Calculated properties

SrCu5 (space group F-43m)
functional: r2SCAN
partial DOS of Sr 4d states at EF per eV and Sr atom: 1.04
partial DOS of Cu 3d states at EF per eV and Cu atom: 0.11